DFT results

At the DFT (PBE) level, a (11-20)-oriented surface of rhombohedral CuEuO2 (space group No. 166) (film thickness 3.7 Å) (remark: doubtful) shows a D(E) averaged from about 0.2 eV below to about 0.2 eV above EF of 0.905 states/eV per atom and a spin polarization near EF of 100 %. According to DFT (PBEsol), LaCu2 (space group P6/mmm) has a D(E) averaged from about 0.2 eV below to about 0.2 eV above EF of 0.602 states/eV per atom and an avg. Fermi velocity vF of 5.418 10⁵ m/s. At the DFT (PBE) level, the (11-20) surface of PtNi2Cu2Al5 (space group P3m1) (6.0 Å film) shows a D(E) averaged from about 0.2 eV below to about 0.2 eV above EF of 0.451 states/eV per atom. According to WC, a (010)-oriented surface of orthorhombic MoWTa (space group No. 38) (film thickness 9.0 Å) (remark: doubtful: the k-mesh, or the interpolation on it, may be too coarse) has a D(E) averaged from about 0.2 eV below to about 0.2 eV above EF of 0.695 states/eV per atom. According to DFT (LDA), tetragonal Fe2KAs2 (space group No. 139) has a D(E) averaged from about 0.2 eV below to about 0.2 eV above EF of 0.885 states/eV per atom, a spin polarization near EF of -66.71 % and a maximum local spin moment of 0.975 μ_B. At the DFT (PBEsol) level, a (001)-oriented surface of orthorhombic Bi2Ca (space group No. 63) (film thickness 4.5 Å) shows a D(E) averaged from about 0.2 eV below to about 0.2 eV above EF of 0.823 states/eV per atom. According to RPBE, a (111)-oriented surface of fcc ruthenium (film thickness 8.7 Å) has a D(E) averaged from about 0.2 eV below to about 0.2 eV above EF of 1.637 states/eV per atom. According to DFT (PBE), B2 NiAl (space group Pm-3m) has a D(E) averaged from about 0.2 eV below to about 0.2 eV above EF of 0.425 states/eV per atom and an avg. Fermi velocity vF of 7.260 10⁵ m/s. At the RPBE level, Hf2CSi (space group Pmn21) shows a D(E) averaged from about 0.2 eV below to about 0.2 eV above EF of 0.443 states/eV per atom. According to r2SCAN+D3(BJ), a sheet of CuGaSTe (space group Pm) (2 layers) has a D(E) averaged from about 0.2 eV below to about 0.2 eV above EF of 0.446 states/eV per atom. According to DFT (PBEsol), a (100)-oriented surface of orthorhombic Ni2GeSi (space group No. 31) (film thickness 8.4 Å) has a D(E) averaged from about 0.2 eV below to about 0.2 eV above EF of 0.439 states/eV per atom. According to rVV10, a (100)-oriented surface of orthorhombic cobalt monoboride (CoB) (space group No. 62) (film thickness 12.7 Å) (remark: doubtful) has a D(E) averaged from about 0.2 eV below to about 0.2 eV above EF of 0.509 states/eV per atom. According to DFT (r2SCAN), a (100)-oriented surface of tetragonal yttrium nickel borocarbide (YNi2B2C) (space group No. 139) (film thickness 3.5 Å) has a D(E) averaged from about 0.2 eV below to about 0.2 eV above EF of 0.471 states/eV per atom. At the DFT (PBEsol) level, a (10-10) film of Pd (about 9 Å thick, with Co for the outermost Pd) shows a D(E) averaged from about 0.2 eV below to about 0.2 eV above EF of 1.573 states/eV per atom, a spin polarization near EF of -76.73 % and a maximum local spin moment of 2.013 μ_B. According to DFT (r2SCAN), a thin (001)-oriented layer of tin (Sn) (≈9 Å thick, Sn → As substitution at the outermost Sn sites) has a D(E) averaged from about 0.2 eV below to about 0.2 eV above EF of 0.620 states/eV per atom. According to optB88-vdW, a (110)-oriented surface of half-Heusler BiPtLu (film thickness 9.4 Å) (remark: doubtful) has a D(E) averaged from about 0.2 eV below to about 0.2 eV above EF of 0.183 states/eV per atom.